Simulation summary

r2SCAN meta-GGA run on Bi4IrO9 (R-3c) (remark: the magnetic order is undecided) finished: total magnetic moment per atom = 0.0 Bohr magnetons per atom
r²SCAN+rVV10 run on Ni1 S5 Zn3 (Cm, no. 8) finished: total magnetic moment per atom = 0.0 Bohr magnetons per atom
r²SCAN+rVV10 run on B2 Mn1 Mo2 (P4/mbm, no. 127) finished: total magnetic moment per atom = 0.0 Bohr magnetons per atom
r²SCAN+U run on Cu1 O1 (P3121, no. 152) finished: total magnetic moment per atom = 0.0 Bohr magnetons per atom
r2SCAN meta-GGA run on Ag3 Cu2 F9 (R-3c, no. 167) (remark: the magnetic order is undecided) finished: total magnetic moment per atom = 0.3 Bohr magnetons per atom
r2SCAN meta-GGA run on Al6 N3 O1 (P3m1, no. 156) finished: total magnetic moment per atom = 0.0 Bohr magnetons per atom
r2SCAN meta-GGA run on Al1 Co4 La2 (P-6m2, no. 187) (remark: the magnetic order is undecided) finished: total magnetic moment per atom = 0.0 Bohr magnetons per atom
r2SCAN meta-GGA run on Co1 Ge1 Mn3 (P213, no. 198) (remark: the magnetic order is undecided) finished: total magnetic moment per atom = 1.3 Bohr magnetons per atom
HSE06+D3 run on Be1 F4 O10 Se1 Te4 (Pm, no. 6) finished: total magnetic moment per atom = 0.0 Bohr magnetons per atom
r²SCAN+rVV10 run on Mg3 N1 Te2 (R-3m, no. 166) finished: total magnetic moment per atom = 0.0 Bohr magnetons per atom
r2SCAN meta-GGA run on Ge1 W2 (I4/mmm, no. 139) finished: total magnetic moment per atom = 0.0 Bohr magnetons per atom
r2SCAN meta-GGA run on O5 Sn2 Ta1 Tl2 (Cmmm, no. 65) finished: total magnetic moment per atom = 0.0 Bohr magnetons per atom
r2SCAN meta-GGA run on HoAgO2 (R-3m) (remark: 4f moments left out) finished: total magnetic moment per atom = 0.0 Bohr magnetons per atom
r²SCAN+rVV10 run on Fe2SeS2 (C2/m) finished: total magnetic moment per atom = 0.0 Bohr magnetons per atom
r2SCAN meta-GGA run on ZrSnGe (P21/m) finished: total magnetic moment per atom = 0.0 Bohr magnetons per atom
r2SCAN meta-GGA run on Ag1 Hg2 Pu5 (I4/mcm, no. 140) finished: total magnetic moment per atom = 3.9 Bohr magnetons per atom
r²SCAN+U run on Cu2 Ge1 O5 Pd1 (P-1, no. 2) finished: total magnetic moment per atom = 0.0 Bohr magnetons per atom
r²SCAN+rVV10 run on Au3 Rh1 Sb2 (R-3m, no. 166) finished: total magnetic moment per atom = 0.0 Bohr magnetons per atom
r2SCAN meta-GGA run on Mn5 Sn3 Zr2 (Pmm2, no. 25) (remark: the magnetic order is undecided) finished: total magnetic moment per atom = 0.4 Bohr magnetons per atom
r²SCAN+U run on Cr2 Ni1 O6 Zr1 (P-1, no. 2) finished: total magnetic moment per atom = 0.0 Bohr magnetons per atom
r2SCAN meta-GGA run on Au3 Pd1 V1 (Cm, no. 8) finished: total magnetic moment per atom = 0.0 Bohr magnetons per atom
r2SCAN meta-GGA run on Ge1 Mn3 Sc2 (Ama2, no. 40) finished: total magnetic moment per atom = 0.0 Bohr magnetons per atom
r²SCAN+rVV10 run on ordered RbSe0.25S0.75 (Cmmm, no. 65) finished: total magnetic moment per atom = 0.0 Bohr magnetons per atom
r²SCAN+rVV10 run on Bi1 Cl5 Sn1 (P21, no. 4) finished: total magnetic moment per atom = 0.0 Bohr magnetons per atom
r2SCAN meta-GGA run on Ba1 In2 O6 Ru1 (P-1, no. 2) finished: total magnetic moment per atom = 0.0 Bohr magnetons per atom
r2SCAN meta-GGA run on Al2 Mg2 O5 (C2/m, no. 12) finished: total magnetic moment per atom = 0.0 Bohr magnetons per atom
r2SCAN meta-GGA run on GdV (P-1) finished: total magnetic moment per atom = 3.9 Bohr magnetons per atom
r2SCAN meta-GGA run on F6 Mg1 Si1 (R-3, no. 148) finished: total magnetic moment per atom = 0.0 Bohr magnetons per atom
r2SCAN meta-GGA run on Al5 Be20 Co1 Fe4 (I-4, no. 82) finished: total magnetic moment per atom = 0.0 Bohr magnetons per atom
r2SCAN meta-GGA run on Ca1 Co2 La1 N2 (P-4m2, no. 115) finished: total magnetic moment per atom = 0.0 Bohr magnetons per atom
r2SCAN meta-GGA run on CuIn3Si2 (P63/mmc) finished: total magnetic moment per atom = 0.0 Bohr magnetons per atom
r²SCAN+rVV10 run on In2AsN (P21) finished: total magnetic moment per atom = 0.0 Bohr magnetons per atom